[r²SCAN] tetragonal B₂Co₅Hf₂Mn (space group #127): volume per atom = 11.3 Å3/atom
[r²SCAN] Ca16Ge15SiN32 (space group I-4), (301) surface (remark: may be polar): surface energy γ = 1.78 J m⁻²
[HSE06] Ag2S3 (space group Fdd2): calculated VBM–CBM gap = 1.72 eV
[r²SCAN] orthorhombic GeK₂O₄Zn (101) (space group #29): surface energy γ = 0.68 J m⁻²